DFT results

Ag2Au2AsF (Fdd2) by DFT-PBEsol => enthalpy of formation -0.12 eV atom⁻¹
Ir5RhCo8 (C2) by DFT-PBEsol => enthalpy of formation 0.06 eV atom⁻¹
IrPd3Ge2Si2 (Pm) by r2SCAN-L (remark: doubtful: it includes the strain energy of another functional's geometry) => enthalpy of formation -0.41 eV atom⁻¹
Nb3Ir4Zn (P4/mmm) by hybrid DFT (HSE06) (remark: doubtful: it includes the strain energy of another functional's geometry) => enthalpy of formation -0.58 eV atom⁻¹
Sc4Ir3Ag (R-3m) by r2SCAN+SOC (remark: doubtful: it includes the strain energy of another functional's geometry) => enthalpy of formation -0.92 eV atom⁻¹
ordered Hf0.75Zr0.25S2 (R-3m) by rev-vdW-DF2 => enthalpy of formation -1.72 eV atom⁻¹
Mg3Y3AgZn2 (P-62m) by SevenNet-l3i5 (machine-learned potential) (remark: doubtful: it relaxed to a cell whose proportions differ from the given one's by over 8%) => enthalpy of formation -0.31 eV atom⁻¹
HfZrO4 (P4/nbm) by DFT (r2SCAN) => enthalpy of formation -3.73 eV atom⁻¹
ZrTiB (Cm) by SevenNet-l3i5 (machine-learned potential) => enthalpy of formation -0.45 eV atom⁻¹
Ca2SnS4 (Pbam) by GAM (remark: doubtful: it includes the strain energy of another functional's geometry) => enthalpy of formation -1.12 eV atom⁻¹
Ba3SrCa2 (P4/mmm) by DFT (r2SCAN) => enthalpy of formation 0.03 eV atom⁻¹
ZrTiSn2S4Se4 (P-1) by r2SCAN+D3(BJ) => enthalpy of formation -0.98 eV atom⁻¹
NaSr4B3N6 (Im-3m) by SCAN (remark: doubtful: it includes the strain energy of another functional's geometry) => enthalpy of formation -1.31 eV atom⁻¹
AuGaS2 (Cc) by DFT (LDA) (remark: doubtful: it includes the strain energy of another functional's geometry) => enthalpy of formation -0.44 eV atom⁻¹
wolframite indium tantalate (P2/c) by DFT (LDA) (remark: doubtful: it includes the strain energy of another functional's geometry) => enthalpy of formation -2.70 eV atom⁻¹
ZrS2 (Fd-3m) by PET-OMAD-S (machine-learned potential) => enthalpy of formation -1.58 eV atom⁻¹; vs lab value: ZrS2 (α, P-3m1): formation enthalpy -577.39 kJ/mol, or -1.9948 eV/atom (298 K)
Sc3Ru2Ir (P4/mmm) by PET-OMAD-S (machine-learned potential) => enthalpy of formation -0.69 eV atom⁻¹
MgCd2HgSe4 (I-42m) by DFT-PBEsol => enthalpy of formation -0.63 eV atom⁻¹
Y3ScAl2N6 (C2/m) by r2SCAN+D3(BJ) (remark: doubtful: it includes the strain energy of another functional's geometry) => enthalpy of formation -1.65 eV atom⁻¹
RuCuAl (F-43m) by TM (remark: doubtful: it includes the strain energy of another functional's geometry) => enthalpy of formation 0.32 eV atom⁻¹
RaPtBr5Cl (Cm) by PET-MAD-S 1.6 (machine-learned potential) => enthalpy of formation -1.33 eV atom⁻¹
Ca2HgBr6 (C2/m) by r2SCAN+D3(BJ)-ATM => enthalpy of formation -1.90 eV atom⁻¹
TaNb2W2Mo (Cmmm) by PET-OMat-S (machine-learned potential) => enthalpy of formation -0.05 eV atom⁻¹
BaMgGa3 (I-4m2) by DFT (r2SCAN) => enthalpy of formation -0.45 eV atom⁻¹
Sc2NiAl4Ge2 (I4/mmm) by DFT (r2SCAN) => enthalpy of formation -0.63 eV atom⁻¹
VCr (Fd-3m) by DFT (LDA) (remark: doubtful: it includes the strain energy of another functional's geometry) => enthalpy of formation -0.06 eV atom⁻¹
La4Zn4AlIn3 (Pm) by DFT-PBEsol => enthalpy of formation -0.46 eV atom⁻¹
Pb3O4 (P42/mbc) by N12 (remark: doubtful: it includes the strain energy of another functional's geometry) => enthalpy of formation -1.02 eV atom⁻¹; vs lab value: formation enthalpy -718 kJ/mol (298 K)
ScGeTe4 (Cmc2_1) by DFT (LDA) (remark: doubtful: it includes the strain energy of another functional's geometry) => enthalpy of formation -0.50 eV atom⁻¹
BaGe7As3P9 (P1) by SevenNet-l3i5 (machine-learned potential) => enthalpy of formation -0.17 eV atom⁻¹
HfTi3C3N (R3m) by PET-OMAD-S (machine-learned potential) => enthalpy of formation -1.21 eV atom⁻¹
Co2Pd3Ni (P3m1) by hybrid DFT (HSE06) (remark: doubtful: it includes the strain energy of another functional's geometry) => enthalpy of formation -0.12 eV atom⁻¹